DFT results

La2Pd6Sn in P-3m1 was studied in r²SCAN, where its enthalpy of formation equals -0.79 eV per atom. Within r²SCAN, the strontium zinc rhodium oxide Sr2ZnRhO5 in Cmc2_1, no. 36 is found to have an enthalpy of formation of -2.03 eV per atom. MnNiIr6 in P4/mmm was studied in r²SCAN, where its enthalpy of formation equals -0.08 eV per atom. the scandium oxide Sc3O in P6_3/mcm, no. 193 was studied in r²SCAN, where its enthalpy of formation equals -1.57 eV per atom. Within r²SCAN, intermetallic La3PdPt2Pb3 in P-62m, no. 189 is found to have an enthalpy of formation of -0.98 eV per atom. Within r²SCAN, LiBaMnH6 in P-6m2 is found to have an enthalpy of formation of -0.34 eV per atom. Within r²SCAN, the strontium zinc tin fluoride SrZnSnF6 in P312, no. 149 is found to have an enthalpy of formation of -2.94 eV per atom. Within r²SCAN, Y2RhSb in Amm2 is found to have an enthalpy of formation of -1.03 eV per atom. Within r²SCAN, Ca12MgAg6 in Im-3 is found to have an enthalpy of formation of -0.18 eV per atom. Within r²SCAN, intermetallic BaCa2Au2 in Cmc2_1, no. 36 is found to have an enthalpy of formation of -0.67 eV per atom. the platinum zinc boride Pt3ZnB in R-3m, no. 166 was studied in r²SCAN, where its enthalpy of formation equals -0.43 eV per atom. C3H7ClOSn in P21/c was studied in r2SCAN+rVV10, where its enthalpy of formation equals -0.46 eV per atom.